DFT results

formula & space group & system & functional & V/N [Å³/atom] \\
\hline
CdZnGeSe$_{4}$ & I$\bar{4}$, #82 & ε$_{biax}$ = -1.5% in the (001) plane & DFT (PBEsol) & 24 \\